First-principles data

Q: What does r²SCAN+U give for K2Ni3F8 (C2/m)?
A: The cell volume per atom is 14.8 Å³/atom.